DFT (LDA) gives In₂STe₂ (P2/m) a volume of 26.5 Å³/atom.